Calculated properties

crystal, system, method, remark, result
"P-doped silica glass (PSG, atomic P/Si = 1/8, Si32P4O74 supercell)", "reaction P=O + HCl → P(Cl)-OH of one molecule with one P=O bond, at one 1.45 Å bond picked as typical, with the attacked P bonded to O at 1.45, O at 1.57, O at 1.57 and O at 1.58 Å, and the double bond's O to 1 P, with the molecule beside it, before it reacts", r²SCAN+rVV10, the glass is a bond-switching model, QTAIM charge of the attacked P center 3.78 e; Bader net atomic charge q(O) of the double-bond oxygen -1.45 e; QTAIM charge of the molecule's Cl atom -0.50 e; Bader charge of the transferred hydrogen 0.45 e
MgF2 (110), "ligand transfer F* + SiBr4 → Br* + SiFBr3, which hands Br to a top Mg atom (originally bonded to 5 F), 1.58 nm² supercell", HSE06-D3(BJ)//r²SCAN+rVV10, not checked against measurements; the ligand ends on another atom, reaction energy from the separated reactants to the separated products -0.19 eV; desorption energy of the volatile product 0.56 eV